According to B3LYP, Al16Cu16SiTe16S15 (P1, No. 1) (no spin) has a calculated density of 4.31 g/cm^3.